Computed values

When a C atom (in C5H4N; bonded to H, N and C) of reacted pyridine (split into C5H4N (on Ir and O) and H (on Ir)) on O-covered Ir(111) (0.25 ML, fcc sites, 2×2) (coverage 0.98 per nm²) is calculated with r2SCAN ΔSCF on r2SCAN+rVV10 geometries (remark: not checked against measurements; other products may be lower), the core-level C 1s binding-energy shift (relative to C bonded to H, N and C in gaseous pyridine, after adding the adsorbate-free surface's work function) is -0.99 eV, the initial-state part of the C 1s shift (relative to C bonded to H, N and C in gaseous pyridine, after adding the adsorbate-free surface's work function) is 1.40 eV and the final-state (screening) part of the C 1s shift (relative to C bonded to H, N and C in gaseous pyridine, after adding the adsorbate-free surface's work function) is -2.39 eV.

We ran r2SCAN ΔSCF on r2SCAN+rVV10 geometries on a C atom (in C7H7O; bonded to 3 C) of reacted benzaldehyde (turned into C7H7O (with H from the slab, on Si)) on H/Si0.5Ge0.5(100)-(2×1) with two H per dimer, one on each atom (coverage 0.82 per nm²) (remark: not checked against measurements; one random arrangement of the alloy; other products may be lower) and found that its core-level C 1s binding-energy shift (relative to C bonded to 3 C in gaseous benzaldehyde) is -1.41 eV, its initial-state part of the C 1s shift (relative to C bonded to 3 C in gaseous benzaldehyde) is -0.01 eV and its final-state (screening) part of the C 1s shift (relative to C bonded to 3 C in gaseous benzaldehyde) is -1.40 eV.